* RhRuTi2 (space group Fm-3m), neutral H in an interstitial position, 32-atom cell, μ_i = μ_i(pure element): r2SCAN defect formation energy 0.25 eV
* AlMo (space group P4/nmm): WC calculated band gap 0.00 eV
* ZnScY2 (space group P4mm), (110) surface, 4.8 Å thin film: HSE06 (remark: doubtful: it includes the strain energy of another functional's geometry) surface energy 0.98 J/m²
* LN-type SnZnO3, substitutional Na on the Sn site, 1/8 substitution: HSE06 (remark: doubtful: it includes the strain energy of another functional's geometry) substitution energy 7.94 eV
* CoOsBaO6 (space group P312): PBEsol net moment 0.11 μB per atom
* USi (space group Pnma), (010) surface, 7.0 Å thin film: BEEF-vdW (remark: doubtful) work function 4.18 eV
* NbTa2N3 (space group P63/mmc), substitutional Ti on the Ta site, 1/16 substitution: r2SCAN substitution energy -1.09 eV
* ordered YAs0.5Sb0.5 (space group R-3m), substitutional Pb on the Y site, 1/14 substitution: HISS density of states within about 0.4 eV of the Fermi level 0.171 states/eV per atom
* NiPdCo4Fe6 (space group P4mm), substitutional Mn on the Co site (next to 5 Co and 8 Fe), with 25% manganese: WC density of states within about 0.4 eV of the Fermi level 1.002 states/eV per atom, spin polarisation near the Fermi level -38.46 %, net spin moment of the cell 22.78 μB, largest spin moment on one atom 2.854 μB
* Sc2Se3 (space group C2/c), Ti substituting for Sc (site 1 of 2), 1 in 12: r2SCAN net spin moment of the cell 1 μB, largest spin moment on one atom 0.831 μB
* PtFe5 (space group R-3m): PBEsol (remark: not the ground state) energy of formation 0.59 eV per atom
* In3Au2 (space group P-3m1), substitutional Ag on the Au site, with 16.7% silver: r2SCAN+SOC density of states within about 0.4 eV of the Fermi level 0.342 states/eV per atom
* Y6Sb5Se (space group C2/m): HSE03 density of states within about 0.4 eV of the Fermi level 0.179 states/eV per atom
* Cu5Pd4Rh (space group P4/mmm), neutral missing Cu atom (site 2 of 3), 40-atom cell, μ_i = μ_i(pure element): r2SCAN+rVV10 (remark: doubtful: it includes the strain energy of another functional's geometry) defect formation energy 1.40 eV
* Ni4Co (space group I4/m): r2SCAN+rVV10 density of states within about 0.2 eV of the Fermi level 1.126 states/eV per atom, spin polarisation near the Fermi level -75.75 %, largest spin moment on one atom 2.006 μB
* YRhPdZn (space group F-43m), (110) surface, 4.5 Å film: r2SCAN work function 3.35 eV
* Sn4InCu3Sr2 (space group C222), substitutional Ca on the Sr site, 1/6 substitution: PBEsol substitution energy 0.26 eV
* Ti2BiNaO6 (space group P4mm), neutral native Bi interstitial, 30-atom cell, μ_i = μ_i(pure element): TPSS (remark: doubtful: it includes the strain energy of another functional's geometry) defect formation energy 4.75 eV
* CdAg2SiSe4 (space group I-42m), substitutional Mg on the Ag site, 1/8 substitution: r2SCAN calculated widest gap near the Fermi level 0.694 eV, calculated gap between filled and empty levels 0.000 eV
* CaNiN (space group P42/mmc), Mg substituting for Ni, 1 in 8: HSE06 (remark: doubtful) net spin moment of the cell 6.002 μB
* Pt7Rh3, thin (100)-oriented layer, roughly 14 Å in thickness, a {110} face of the cubic parent, outermost platinum substituted with gold: HSE06 density of states within about 0.2 eV of the Fermi level 1.017 states/eV per atom
* LiAgCu4Ga2S8 (space group Amm2): PBEsol+DMFT largest lasting moment of a d shell in the paramagnet 0.034 μB, largest instantaneous moment of a d shell 0.485 μB, mass enhancement of the quasiparticles 1.024
* MnFe2Ni (space group P4mm), (110) surface, 3.4 Å film: r2SCAN net moment 2.69 μB per atom
* CuRbF3, thin (100)-oriented layer, ≈12 Å thick, F → H substitution at the outermost F sites: LDA net moment 0.00 μB per atom
* SnHgCa2 (space group Fm-3m): SG4 calculated gap between filled and empty levels 0.000 eV
* MgLaPdSi2 (space group I-4m2), (100) surface, 6.3 Å film: LDA (remark: doubtful: it includes the strain energy of another functional's geometry) surface energy 1.61 J/m²
* BiPr2O2 (space group I4/mmm), (101) surface, 7.6 Å thin film: PBEsol (remark: doubtful) net moment 0.79 μB per atom
* Ga2SnO4 (space group Ama2), substitutional Cl on the O site (site 1 of 3), 1/24 substitution: HSE06 calculated widest gap near the Fermi level 3.608 eV, calculated gap between filled and empty levels 0.000 eV
* TiZr3Hf3N8 (space group R-3m), neutral Ti on the Hf site, 30-atom cell, μ_i = μ_i(pure element): PBEsol defect formation energy 0.49 eV
* Pd3AgCu2 (space group P-3m1), (10-10) surface, 4.7 Å film: r2SCAN work function 4.84 eV
* Al2Cu2Ag3 (space group R3m), (11-20) surface, 7.0 Å thin film: HLE17 work function 4.69 eV
* rock-salt PbSe (space group Fm-3m), substitutional Mg on the Pb site, 1/16 substitution: r2SCAN lattice constant a 6.147 Å, mean distance from the doped site to its 6 nearest neighbours 2.891 Å, change in volume per atom -1.685 %